Within r2SCAN, Ca₄SnSe₂S₃ in #166 is found to have a ΔHf of -2.0 eV/atom.
Within r2SCAN, V₂Tc₂CoSi in #164 is found to have a ΔHf of -0.5 eV/atom.